First-principles data

| compound | system | theory | result |
|---|---|---|---|
| wurtzite GaN doped with 29.2% Sc on the cation sites | zero stress, one Ga₃₄Sc₁₄N₄₈ SQS supercell, best unconstrained minimum-energy path found for switching 48 f.u. | r2SCAN+rVV10 | saddle-point volume per cation site 24.70 Å^3; c/a ratio at the transition state 1.590; computed bandgap (at the transition state) 2.64 eV |
| tetragonal P42/nmc Hf₀.₅Zr₀.₅O₂ with Y substituting 12.5% of the cation sites and charge-compensating vacancies on 3.12% of the O sites | epitaxial constraint: polar phase (001), biaxial strain -2%, orientation of lowest energy for this phase, 1 SQS, Hf₁₄Zr₁₄Y₄O₆₂ | r2SCAN+rVV10 | cell volume normalized per cation site 33.19 Å^3; σ∥ (mean in-plane stress, tensile positive) -4.8 GPa |